Simulation summary

| Crystal | Space group | Theory | Result | lab value |
|---|---|---|---|---|
| NaTeF5 | Cm | PBEsol | density 3.63 g/cc | - |
| AcAlN2 | P4/nmm | r²SCAN+rVV10 | density 8.32 g/cc; formation energy with respect to competing phases 98 meV atom⁻¹; cohesive energy Ec 5.75 eV per atom | - |
| Li2PtGa | F-43m | r²SCAN+rVV10 | density 8.61 g/cc; formation energy with respect to competing phases -47 meV atom⁻¹; cohesive energy Ec 3.76 eV per atom; total density of states (TDOS) at EF 0.32 per eV per atom | - |
| HfHg2B | P-3m1 | r2SCAN | density 14.01 g/cc; cohesive energy Ec 3.77 eV per atom; total density of states (TDOS) at EF 0.39 per eV per atom | - |
| Re4Al3Si5 | Pmm2 | r2SCAN | density 10.06 g/cc; formation energy with respect to competing phases 74 meV atom⁻¹; cohesive energy Ec 5.72 eV per atom; total density of states (TDOS) at EF 0.20 per eV per atom | - |
| NaInSnO4 | Pnma | r²SCAN+rVV10 | density 6.19 g/cc; formation energy with respect to competing phases 32 meV atom⁻¹; cohesive energy Ec 4.59 eV per atom | - |
| Zn2Al2S5 | C2 | r²SCAN+rVV10 | density 3.13 g/cc; formation energy with respect to competing phases 39 meV atom⁻¹; cohesive energy Ec 4.04 eV per atom | - |
| MgPtF6 | R-3 | r2SCAN | density 5.64 g/cc; formation energy with respect to competing phases -85 meV atom⁻¹; cohesive energy Ec 4.01 eV per atom | - |
| MgPtAu | Pnma | r2SCAN | density 14.20 g/cc; formation energy with respect to competing phases 64 meV atom⁻¹; cohesive energy Ec 4.19 eV per atom; total density of states (TDOS) at EF 0.33 per eV per atom | - |
| YFeC2 | Amm2 | r2SCAN | density 5.63 g/cc; formation energy with respect to competing phases 28 meV atom⁻¹; cohesive energy Ec 6.29 eV per atom; total density of states (TDOS) at EF 0.04 per eV per atom | - |
| monoclinic Pt3Si | - | r2SCAN | density 17.10 g/cc; cohesive energy Ec 5.96 eV per atom; total density of states (TDOS) at EF 0.16 per eV per atom | density = 17.56 g/cm³ (α, low-temperature, GePt3 type) |
| BaNiPoO6 | P312 | r²SCAN+rVV10 | density 6.19 g/cc; cohesive energy Ec 4.40 eV per atom | - |